DFT results

hexagonal AlN(0001)A/trigonal MgO$_{2}$H$_{2}$(0001) interface by r²SCAN+rVV10 → work of separation 3.49 J/m², shortest distance across 1.02 Å, interface dipole 2.24 eV
hexagonal LaSeF(10$\bar{1}$0)/cubic AgBr(100) interface by r²SCAN+rVV10 → work of separation 0.674 J/m², shortest distance across 2.49 Å, interface dipole -0.914 eV
tetragonal TaNi$_{2}$(112)/cubic KZnF$_{3}$(100) interface by r²SCAN+rVV10 (remark: this method failed a lab check: work of separation) → work of separation 2.42 J/m²
orthorhombic PtGe$_{2}$(010)/tetragonal TiAlN$_{2}$(001) [rock salt (100)] interface by r²SCAN+rVV10 → work of separation 1.97 J/m², shortest distance across 2.71 Å, contact potential 3.04 eV